revTPSS gives Sr3CaNi4C4 (space group I-42m) (remark: doubtful: it includes the strain energy of another functional's geometry) an E_mix (ref. CaNiC and SrNiC, both P42/mmc) of 4.675 meV/atom.